Simulation summary

At the ωB97M-V//ωB97X-D3(BJ) level, the gas-phase electron-impact dissociative ionization e + SiHF2Br → SiHF2⁺ + Br + 2e (remark: not checked against measurements) shows a minimum energy thermochemically required for the reaction at 0 K of 12.48 eV. At the PBE0-D3(BJ)//ωB97X-D3(BJ) level, gas-phase SnCl(OH)2⁺ production via e⁻ + SnCl(OH)3 → SnCl(OH)2⁺ + OH + 2e⁻ (remark: not checked against measurements) shows a minimum energy thermochemically required for the reaction at 0 K of 11.83 eV. At the B2GP-PLYP-D3(BJ)//ωB97X-D3(BJ) level, the gas-phase dissociative ionization e⁻ + SnHEt3 → SnHEt2 + C2H5⁺ + 2 e⁻ (remark: not checked against measurements) shows a minimum energy thermochemically required for the reaction at 0 K of 10.81 eV. At the CCSD(T)//ωB97X-D3(BJ) level, the gas-phase electron-impact dissociative ionization HfOI2 + e⁻ → O⁺ + HfI2 + 2e⁻ (remark: not checked against measurements) shows a minimum energy thermochemically required for the reaction at 0 K of 20.99 eV. According to PBE0-D3(BJ)//ωB97X-D3(BJ), the reaction SiOF(OH)(g) + e⁻ → SiF(OH)⁺(g) + O⁻(g) + e⁻ (remark: not checked against measurements) has a minimum energy thermochemically required for the reaction at 0 K of 13.73 eV. At the r²SCAN-D4//ωB97X-D3(BJ) level, the gas-phase dissociative ionization e⁻ + Ir(C5Me5)(cod) → Ir(C5Me5) + cod⁺ + 2 e⁻ (cod: 1,5-cyclooctadiene) (remark: not checked against measurements; a ground state's spin is unsure) shows a minimum energy thermochemically required for the reaction at 0 K of 13.36 eV. According to B2GP-PLYP-D3(BJ)//ωB97X-D3(BJ), the gas-phase ion-pair formation e⁻ + SiMe2(OMe) → SiMe2⁺ + OCH3⁻ + e⁻ (remark: not checked against measurements) has a minimum energy thermochemically required for the reaction at 0 K of 9.96 eV. According to r²SCAN-D4//ωB97X-D3(BJ), the gas-phase electron-impact dissociative ionization NH2 + e⁻ → H⁺ + NH + 2e⁻ (remark: not checked against measurements) has a minimum energy thermochemically required for the reaction at 0 K of 17.56 eV. At the r²SCAN-D4//ωB97X-D3(BJ) level, the gas-phase ion-pair formation e⁻ + MnMe(CO)2 → Mn(CO)2⁺ + CH3⁻ + e⁻ (remark: not checked against measurements) shows a minimum energy thermochemically required for the reaction at 0 K of 8.90 eV. At the B2GP-PLYP-D3(BJ)//ωB97X-D3(BJ) level, the gas-phase dissociative ionization e⁻ + AlH2(vinyl) → AlH(vinyl) + H⁺ + 2 e⁻ (remark: not checked against measurements) shows a minimum energy thermochemically required for the reaction at 0 K of 17.12 eV. According to B2GP-PLYP-D3(BJ)//ωB97X-D3(BJ), the gas-phase dissociative electron attachment e⁻ + CaMe → Ca + CH3⁻ (remark: not checked against measurements) has a minimum energy thermochemically required for the reaction at 0 K of 1.41 eV. According to PBE0-D3(BJ)//ωB97X-D3(BJ), the dissociative attachment process e + SiHCl → Cl⁻ + SiH in the gas phase (remark: not checked against measurements) has a minimum energy thermochemically required for the reaction at 0 K of 0.87 eV. According to r²SCAN-D4//ωB97X-D3(BJ), the InF2⁻ + H dissociation channel of electron attachment to an isolated InHF2 molecule (remark: not checked against measurements) has a minimum energy thermochemically required for the reaction at 0 K of -0.25 eV. At the r²SCAN-D4//ωB97X-D3(BJ) level, the gas-phase electron-impact dissociative ionization e + SiH3O → SiH3⁺ + O + 2e (parent molecule: siloxy radical) (remark: not checked against measurements) shows a minimum energy thermochemically required for the reaction at 0 K of 12.95 eV. At the B2GP-PLYP-D3(BJ)//ωB97X-D3(BJ) level, the dissociative attachment process e + MoCl3(NH2) → Cl⁻ + MoCl2(NH2) in the gas phase (remark: not checked against measurements) shows a minimum energy thermochemically required for the reaction at 0 K of -0.07 eV. According to r²SCAN-D4//ωB97X-D3(BJ), the gas-phase dissociative ionization e⁻ + InMe(nBu) → InMe⁺ + nBu + 2 e⁻ (remark: not checked against measurements) has a minimum energy thermochemically required for the reaction at 0 K of 8.15 eV.